Simulation summary

Cd3Zn2Se3STe (space group Cm) by HSE12s -> volume 27 Å³/atom